Calculations on Pb2GaNbO6 (P4/mmm) with DD-PBE0 yield a calculated Eg (direct) of 2.222 eV.

Calculations on AuAg (Pmmn, No. 59) with GGA-PBEsol yield an average volume per atom of 16.8 Å3/atom.

Calculations on Mg2TeO5 (Cmcm, No. 63) with rMS-RPBEl yield a heat of formation of -1.80 eV/atom.

With r²SCAN, we obtain for Be2Hg2STe3 (Pmm2) (-2% biaxial strain in the (001) plane) an average volume per atom of 25.7 Å3/atom.

Calculations on Ti5Te (Cmmm) (at 8 GPa) with SG4 yield a N(E) within ~0.2 eV of EF of 1.363 states/eV per atom.

With r²SCAN, we obtain for MgAl2GeN4 (I-4, No. 82) an average volume per atom of 11.0 Å3/atom.

Calculations on sphalerite-type cadmium(II) selenide ((110) in-plane biaxial strain of -2%) with GGA-PBEsol yield a lowest optical phonon frequency at Γ (imaginary shown as negative) of 170.6 1/cm.

Calculations on Nb3Si2 (P4/mbm) with PBEsol+DMFT yield a largest persistent d-electron local moment in the paramagnet of 0.125 Bohr magnetons, a max. instantaneous d moment of 1.732 Bohr magnetons and a quasiparticle mass enhancement of 1.102.

With GGA-PBEsol, we obtain for SrBi2S6 (P-31m, No. 162) a N(E) within ~0.2 eV of EF of 0.470 states/eV per atom.

Calculations on RbKTl2Cu4Te4 (C2/m, No. 12) with GGA-PBEsol yield a heat of formation of -0.32 eV/atom.

With r²SCAN-L, we obtain for IrAu3 (Pm-3m, No. 221) a mean Fermi velocity ⟨vF⟩ of 3.827 10⁵ m/s.

With r²SCAN, we obtain for Hf2ZrIn (P4/mmm, No. 123) a heat of formation of -0.14 eV/atom.

Calculations on ScGaZnO4 (R3m, No. 160) (constrained to the InGaZnO4 lattice) with GGA-PBEsol yield a static εr of 18.2.

Calculations on MgZnO2 (I41/amd, No. 141) (-0.8% [001] uniaxial strain) with WC yield an E(ε) − E(0) of 0.350 meV atom⁻¹ and an axial stress under uniaxial loading (tensile positive) of -1.528 GPa.

Calculations on Ca6S5 (C2/m) with DFT-LDA (remark: doubtful: it includes the strain energy of another functional's geometry) yield a heat of formation of -2.08 eV/atom.

Calculations on Al3GaP2As2 (Pmm2, No. 25) with GGA-PBEsol yield a shear modulus (VRH average) of 43.62 GPa, a Hill Young's modulus EH of 110.4 GPa, a Hill-averaged Poisson ratio of 0.266, a Vickers hardness (empirical model) of 6.586 GPa and a longitudinal sound velocity vl (polycrystalline) of 6.266 km/s.

With TPSS, we obtain for Nb3Pd (Pm-3n, No. 223) a calculated VBM–CBM gap of 0.00 eV.

With r²SCAN+D3(BJ), we obtain for CdSnO3 (P21/m) (-1.5% uniaxial strain along [010]) a lowest optical phonon frequency at Γ (imaginary shown as negative) of 55.53 1/cm, an ε∞ (isotropic average) of 3.965 and a zero-frequency electronic refractive index (directional average) of 1.991.

Calculations on FePtCu2 (P4mm) (on the lattice of FeNiCu2) with r²SCAN yield a N(E) within ~0.2 eV of EF of 0.505 states/eV per atom, a mean Fermi velocity ⟨vF⟩ of 5.528 10⁵ m/s, a spin polarisation in the vicinity of the Fermi level of -36.13 % and a largest atomic spin magnetic moment of 2.925 Bohr magnetons.

Calculations on Sc2In3N5 (Imm2, No. 44) with PET-OMat-S (machine-learned potential) yield a heat of formation of -0.64 eV/atom.

Calculations on AlIn3P3Sb (Pm) (+2.4% uniaxial strain along [100], other dimensions held) with PET-MAD-S 1.6 (machine-learned potential) yield an E(ε) − E(0) of 4.184 meV atom⁻¹ and an axial stress under uniaxial loading (tensile positive) of 2.081 GPa.

Calculations on Ca3AsIBr2 (P4/mmm, No. 123) with r²SCAN yield a heat of formation of -2.00 eV/atom.

Calculations on TaNb5 (C2/m) with GGA-PBEsol yield a bulk modulus B of 186 GPa.

With HSEsol, we obtain for K2NaBi (F-43m, No. 216) a calculated VBM–CBM gap of 0.48 eV.